{"compound": "KAgTe", "space_group": "No. 187", "method": "DFT-PBEsol", "V/N [Å^3/atom]": 31}
{"compound": "Ag3TaS3Te", "space_group": "No. 160", "method": "DFT-PBEsol", "V/N [Å^3/atom]": 27}
{"compound": "Ti3W", "space_group": "No. 71", "method": "HSEsol+SOC", "mean density of states in a window of roughly ±0.2 eV centred on E_F [states/eV per atom]": 0.791, "mean magnitude of the group velocity on the Fermi surface [10⁵ m/s]": 3.488}
{"compound": "ordered Mg0.5Cd0.25Zn0.25O", "space_group": "No. 99", "method": "revTPSS", "remark": "doubtful: it includes the strain energy of another functional's geometry", "heat of formation [eV atom⁻¹]": -1.9}
{"compound": "TiAuAl", "space_group": "No. 216", "method": "EAM (force field)", "remark": "without LO-TO splitting", "highest optical phonon frequency at Γ [1/cm]": 191}
{"compound": "SrSbH", "space_group": "No. 160", "method": "DFT-PBEsol", "heat of formation [eV atom⁻¹]": -0.6}
{"compound": "Ba2C2Te", "space_group": "C2/m", "method": "HISS", "calculated smallest valence-to-conduction band gap at the same k-point [eV]": 2.982, "hole effective mass m_h* harmonically averaged over directions [m0]": 0.703, "Hill-averaged shear modulus G_H [GPa]": 12.07, "E_Hill [GPa]": 32.56, "Hill-averaged Poisson ratio": 0.348, "longitudinal sound velocity v_l (polycrystalline) [km/s]": 3.374}
{"compound": "Y2CS", "space_group": "No. 166", "method": "DFT-HSE06", "calculated VBM–CBM gap [eV]": 0.4}
{"compound": "ordered In0.2Ga0.8P0.2As0.8", "space_group": "No. 160", "system": "3 GPa", "method": "DFT-HSE06", "lattice parameter a [angstrom]": 3.991, "c lattice constant [angstrom]": 49.13, "crystal density [g/cm3]": 5.325, "average nearest-neighbor distance [angstrom]": 2.419, "d_min(In–first shell) [angstrom]": 2.531, "maximum first-shell bond length around indium [angstrom]": 2.597}
{"compound": "ZrRhPt", "space_group": "No. 194", "system": "lattice fixed to that of TiRhPt", "method": "DFT-PBEsol", "mean density of states in a window of roughly ±0.2 eV centred on E_F [states/eV per atom]": 0.526, "unscreened plasma energy averaged over polarisation directions [eV]": 3.888, "in-plane Drude plasma frequency [eV]": 3.606, "c-axis unscreened plasma energy [eV]": 4.398, "direction-averaged resistivity scaling figure of merit (ρ_0λ) [10⁻¹⁶ Ω m²]": 14.15, "bulk resistivity × MFP, basal plane [10⁻¹⁶ Ω m²]": 18.41}
{"compound": "MoZr2N", "space_group": "No. 71", "method": "PBEsol+DMFT", "largest long-lived d-shell local moment in the paramagnetic state [Bohr magnetons]": 0.163, "largest instantaneous d-shell magnetic moment [Bohr magnetons]": 1.789, "mass enhancement factor": 1.092}
{"compound": "BaHgSe2", "space_group": "No. 38", "system": "[100] axis strained uniaxially by +1%", "method": "DFT-PBEsol", "remark": "doubtful", "orientationally averaged electronic relative permittivity ε_r,∞": 8.353, "orientationally averaged refractive index in the long-wavelength limit": 2.890}
{"compound": "ordered Na0.5Li0.5BeAs", "space_group": "No. 164", "method": "WC", "hole effective mass m_h* harmonically averaged over directions [m0]": 0.353}
{"compound": "PtZnGe4N4", "space_group": "No. 132", "method": "DFT-HSE06", "calculated VBM–CBM gap [eV]": 2.6}
{"compound": "KYRuH6", "space_group": "F-43m", "method": "DFT (LDA)", "V/N [Å^3/atom]": 10}
{"compound": "La2Ag2O5", "space_group": "No. 12", "system": "(100) in-plane biaxial strain of -3%", "method": "SevenNet-l3i5 (machine-learned potential)", "remark": "without LO-TO splitting", "highest optical phonon frequency at Γ [1/cm]": 583}